Crystal, Symmetry, Case, Method, Remark, Result
rs-ZnO with 8.33 cation% Na and 8.33 cation% In, -, "zero external stress, random alloy modelled by one Zn40Na4In4O48 SQS", DFT (r2SCAN), the same calculation in r2SCAN+rVV10 missed its lab check, energy referenced to the wurtzite polymorph 95.9 meV per formula unit
BN, F-43m, "Mg on B's site next to a vacancy of N, charge -2, atom: Mg with 3 N at 1.90 Å and 3 B at 2.03 to 2.32 Å, part of the defect", r2SCAN ΔSCF, "such values missed their lab check, which had only other elements; the ground state's spin is unsure; the frozen core may make Mg's shifts 10 to 20% too large", Mg 2p core-level binding energy shift relative to substitutional Mg on the B site in charge state -1 0.26 eV; initial-state contribution to the Mg 2p core-level shift relative to substitutional Mg on the B site in charge state -1 0.36 eV; Mg 2p XPS shift due to final-state effects (referenced to magnesium substituting for boron in the -1 charge state) -0.10 eV
Ru(EtCp)2 adsorbed on Ru(10-15) precovered with 5.9 O per nm², -, A = 1.69 nm², rev-vdW-DF2, "the layer rearranges into a higher form than its reference, and a lower one may exist; an adsorbate's ring lies on the surface, and has nearly left its metal; an adsorbed state may be short-lived; the search may have missed a lower arrangement of the layer", q_Bader(ads) 0.22 e; change in work function due to adsorption -1.41 eV; ω_max of the adsorbate (harmonic) 3156 cm-1
HfSiO4, I41/amd, "N on O's site, net spin 1 μB at charge +2 and 0 μB at charge +1, in a metastable form at charge +1", hybrid DFT (HSE06), one charge is never the lowest (negative U); the same atoms are lower as another defect; such energies were too low in their lab check, "vertical PL energy, conduction band electron captured by the defect at q = +2 4.47 eV; vertical absorption energy for exciting an electron from the defect at charge +1 to the conduction band 7.05 eV; vertical photoluminescence energy for hole capture at charge +1 0.20 eV; vertical optical ionization energy, hole to the valence band, initial charge state +2 2.77 eV"
Si0.5Ge0.5(100)(2×1) with two H per dimer (one on each atom), -, "etch step (*Ge)(*Si)(*SiH)GeH + F2(g) → (*Si)(*SiH)GeHF + *GeF (F2 breaking the Ge-Ge back bond), reacting Ge with initial Ge–H 1.54 Å, Ge–Si 2.40 and 2.46 Å and Ge–Ge 2.44 Å, 2.44 Å bond cleaved, 1.22 nm² supercell", r2SCAN+rVV10, "its k-points omit Γ, so the gap may be too wide; one random arrangement of the alloy", "calculated thin-slab energy gap before the reaction step, taking surface states into account 1.68 eV; calculated E_LUMO − E_HOMO of the reacted thin slab (surface states counted, any gas product removed) 1.81 eV"
Ni, Fm-3m, "surface step with line direction [010] on the (100) plane, stepped (401) face without reconstruction, monolayer steps, 6.9 Å terrace width, 11-coordinate Ni atom counting bonds up to 2.94 Å", DFT-PBEsol, -, z − z_bulk (z along the outward normal of the vicinal surface) 0.04 angstrom; average bond length change relative to bulk -0.5 %; centre of the occupied d band (εd − EF) -2.04 eV; local magnetic moment 0.65 μB
reaction Ti(N(CH3)2)2Cl2* → Ti(CH3NCH2)(N(CH3)2)Cl2* + H* on Al-terminated Al3Ti(110) precovered with 7.1 CH3 per nm², -, A = 1.4 nm², harmonic transition-state theory on RPBE//rev-vdW-DF2, "the layer has a lower arrangement that the search missed; the program warned about an electronic state; the search may have missed a lower arrangement of the layer; the layer is metastable; may be too fast, as any rise to the separated fragments isn't counted", "log₁₀ of the reaction probability per gas-surface collision at 300 °C, without blocking by the layer -33.8"
reaction Ni(EtCp)* → Ni(cyclo[C(CHCH3)CHCHCHCH])* + H* on Al-terminated NiAl(100), -, -, optB88-vdW//rev-vdW-DF2, the same calculation in rev-vdW-DF2 missed its lab check, transition-state energy relative to the adsorbed reactant 0.71 eV
4H-SiC, P63mc, "Ir atom occupying a Si lattice site, 4H polytype, charge -1, spin 1, on the hexagonal site of Si, about Cs symmetry, nucleus: Si with 4 C at 1.84 to 1.89 Å, 3.12 Å from the atom with the most spin", DD-PBE0 on HSE06 geometries, the ground state is unsure, Voronoi spin population of the atom 0.024 electrons
monoclinic ZrO2, -, "Be atom occupying a Zr lattice site, charge -1, spin 1/2, about C1 symmetry, nucleus: O with 3 Zr at 2.06 to 2.12 Å, 2.86 Å from the atom with the most spin", hybrid DFT (HSE06), this charge is never the stable one, net p-electron spin within the atom's projector augmented-wave sphere 0.010 electrons
Rh, Fm-3m, "unsupported (110) film with a thickness of 1.21 nm, made, 9-atomic-layer slab, ordered F adsorption on the top side at a coverage of 9.8 × 10¹⁴ atoms/cm²", DFT (r2SCAN), "magnetic here, unlike the bulk, perhaps spuriously; functionals differ widely on its moments", DOS(EF) normalised by the number of atoms in the conductor 1.22 states/(eV atom)
CuAu-type InGaAs2, -, "antisite As on the Ga sublattice, net magnetization 0 μB (q = +2), 1 μB (q = +1)", HSE06 + one-dimensional multiphonon theory, "such values missed their lab check badly, and real capture can be far faster", "σn(T = 300 K) for direct multiphonon capture of an electron at a defect of charge +2 9.1e-14 cm²; σn(T = 150 K) for direct multiphonon capture of an electron at a defect of charge +2 7.1e-14 cm²; σn(T = 450 K) for direct multiphonon capture of an electron at a defect of charge +2 9.1e-14 cm²; electron capture coefficient Cn at room temperature by direct multiphonon capture, initial charge state +2 5.5e-06 cm³/s; local Arrhenius activation energy of the electron-capture cross-section σn at about 300 K, trap charge +2 before capture 0.00 eV; σp(T = 300 K) for direct multiphonon capture of a hole at a defect of charge +1 3.8e-18 cm²"
neutral hydrolysis of the Si–C bond of the SiC or SiCO model cluster Si(OH)3-CH2SiH3 in water, -, "6 further explicit waters, in pure water, a second alternative to the lowest path found, direct path with no adduct", ωB97M-V/SMD//B3LYP-D4, this method missed its lab check, Δ‡G at 25 °C (greatest increase from the reactants or any preceding local minimum) 197.0 kJ/mol
amorphous In-Zn mixed oxide with a molar In-to-Zn ratio of 1:5, -, "O atom (of a hydroxyl; neighbours Zn at 2.03 Å (which has 4 O), Zn at 2.04 Å (4 O), In at 2.42 Å (6 O); H at 1.001 Å; 1.0 Å from the defect) at interstitial H (charge -1; as a hydroxyl; nearest metals Zn at 2.4 Å, Zn at 2.4 Å, In at 2.6 Å, Zn at 2.7 Å and In at 2.9 Å)", HSE06 on r2SCAN geometries, "such values missed their lab check; a learned potential made the glass; it may ionize in a larger cell; metals trap two of the electrons, and in HSE06 such forms are almost never as stable as charge +1", nuclear quadrupole coupling constant C_Q of ¹⁷O -3.57 MHz; EFG asymmetry parameter η 0.41
bare α-Al2O3(1-102), -, "ordered monolayer of the sulfonic acid C6H6O3S (R-SO3H → RSO3* + H*, R = phenyl, H* on a surface anion), 4.11 molecules per nm², 2 per cell", rev-vdW-DF2, not checked against measurements, "per-molecule reaction energy ΔEr (from the uncoated surface and gaseous reactant, ΔEr < 0 favorable) -3.62 eV; SAM formation energy per area vs the unfunctionalized surface and gas-phase precursor (favorable when negative) -14.9 eV/nm²"
clean (100) surface of MgO, -, "one impact of a neutral 35 eV Ar atom, normal-incidence trajectory aimed 0.1 Å off the highest atom (O), 0.09 Å from O at the top and 0.10 Å from Mg at depth 2.1 Å below the top, slab at 0 K", r2SCAN molecular dynamics, "not checked against measurements; one trajectory, not a mean", final number of broken substrate bonds 0.00
adsorbed iron cluster of 6 atoms on clean TiC(100), -, most favorable lying-down configuration, r2SCAN+rVV10, its magnetic state differs between methods, "minimum Fe-Fe interatomic distance in the cluster 2.31 angstrom; nearest-neighbour distance to surface C 1.88 angstrom; Q_Bader of the cluster 1.03 e; Σm_Hirshfeld over the cluster atoms (spin only) 17.8 μB; metal–support adhesion energy of the whole cluster, with the free cluster held in its adsorbed shape (positive if bound) 12.68 eV"
reaction Ru(acac)2(CO)2* → Ru(acac)2(CO)* + CO* on Al-terminated RuAl(100) precovered with 14.9 Al per nm², -, "1.61 nm² cell, acac: acetylacetonate", optB88-vdW//rev-vdW-DF2, the same calculation in rev-vdW-DF2 missed its lab check on clean surfaces' barriers; the program warned about an electronic state; an adsorbed state may be short-lived; the layer is metastable, transition-state energy relative to the adsorbed reactant 0.94 eV
cleavage of the Si–O bond in the cluster model Si(NH2)2(OH)–OSiH3 of silicon oxynitride by two HF in water, -, "associative reaction path, 1 M etchant as a preformed complex, 3 added explicit waters", B3LYP-D4/C-PCM, "this method missed its lab check; probably overstates the barrier, as another protonated group would leave first", free energy rise between the two structures that determine the ωB97M-V barrier (25 °C) 71.5 kJ/mol
Ta-doped rutile GeO2 (P42/mnm) with 6.25% of the Ge sites substituted (2.2×10²¹ cm⁻³), -, "non-SOC calculation, ordered array of neutral impurities, host at its undoped r2SCAN lattice constants", LAK on r2SCAN geometries, not checked against measurements; one dopant per cell can't show mixed charge states, number of mobile carriers per dopant in the bands of the host 0.00
Ba4Ti3O10 in the Ruddlesden-Popper structure, -, "(001) film, -2% biaxial strain, Fmm2, axes of the ideal Ruddlesden-Popper cell with a ≤ b", PBEsol on r2SCAN+rVV10 geometries, this method missed its lab check, ion-clamped dielectric constant in the a direction 6.04; ε^∞_bb 6.04; cc component of the high-frequency dielectric tensor ε∞ 5.70
an In vacancy near the interface of Al2O3 on In0.5Ga0.5As(110), -, "7.0 Å into the In0.5Ga0.5As from interface 2, the lower (110) face of In0.5Ga0.5As against Al2O3, at a site bonded to 4 As", TASK, one site in one model; the same calculation in HSE06 missed its lab check, effective correlation energy U_eff at charge state -1 -0.04 eV; effective correlation energy U_eff at charge state -2 0.37 eV
zinc-blende GaAs, F-43m, "Ag atom occupying a Ga lattice site, charge -1, spin 1/2, about C1 symmetry, nucleus: As with 4 Ga at 2.45 to 2.47 Å, 3.95 Å from the atom with the most spin", hybrid DFT (HSE06), "sensitive to the k-mesh; rough, as it's sensitive to the k-mesh", ⁷⁵As NQCC -6.73 MHz; EFG asymmetry parameter η 0.32
formation of [Ga(C9H6NO)(H2O)4]²⁺ and 2 H2O from [Ga(H2O)6]³⁺ and C9H6NO⁻ in aqueous solution, -, "ligand, in any protonation state: 8-hydroxyquinolinate", r2SCAN-D4/SMD//B3LYP-D4 with 12 explicit outer waters, the same calculation in ωB97M-V/SMD missed its lab check; the method's mean absolute error on like measurements is 2.9 log units, log stability constant (log₁₀ K) at 25 °C 13.2